Calculated properties

[rev-vdW-DF2] zinc metastannate [R3m], sheet, 1L (remark: doubtful): WF = 5.7 eV
[HSE06 hybrid DFT] SrPd6Si4 [P-6m2], Ag incorporated on the Pd sublattice (AgPd) (12-fold site), 1/18 substitution (remark: doubtful: it includes the strain energy of another functional's geometry): substitution energy = 1.7 eV
[DFT-LDA] MgTiAuAg [F-43m]: calculated energy gap = 0.0 eV
[DFT (PBEsol)] Zr2ZnN [R-3m]: elastic constant C13 = 89.57 GPa, elastic constant C33 = 196.3 GPa, elastic constant C44 = 59.41 GPa, Poisson's ratio (Hill) = 0.309, polycrystalline P-wave velocity = 5.561 km s⁻¹, polycrystalline transverse sound velocity = 2.922 km s⁻¹